interstitial H in amorphous InGaZnO4, 168-atom sample no. 2, Fermi level at the conduction band minimum, against ½H2 by DD-PBE0 (remark: a learned potential made the glass; not checked against measurements) -> site-minimum formation energy, charge +1 -0.51 eV, formation energy at the most stable site in charge state -1 (hydride only at charge -1) 0.28 eV, formation energy at the energetically preferred site for a hydroxyl beside a pair of trapped electrons, net charge -1 0.13 eV
amorphous HfO$_{2}$ surface bearing 6.7 OH groups per nm², reaction HfCl4 → HfCl3* + Cl* at a full inhibitor layer of butylphosphonic acid (bound by BuPO3H2 + OH* → PC4H10O3* + H2O; 3.3 per nm²), less one molecule per cell,, 1.19 nm² cell by r²SCAN+rVV10 (remark: not checked against measurements; one patch of a glass that a learned potential made) -> reaction energy from the separated reactants to the adsorbed products -1.86 eV
bare TiN(100), tricarbonyl(trimethylenemethane)ruthenium adsorbed on a full inhibitor layer of thiophene (bound by thiophene → C4H3S* + ½ H2; 3.9 per nm²), 1.78 nm² cell, gas at 10 Pa by transition-state theory on optB88-vdW//r²SCAN+rVV10 (remark: not checked against measurements; with estimated vibrations) -> log10 of the equilibrium site occupancy (fraction of sites) by the intact molecule at 250 °C, neglecting reactions -6.8
the gas-phase reaction FeI → Fe + I by PBE0-D3(BJ) (remark: a ground state's spin is unsure) -> bond dissociation enthalpy at 298 K 224.8 kJ/mol, entropy of reaction at 298 K and 1 bar 93 J/(mol K)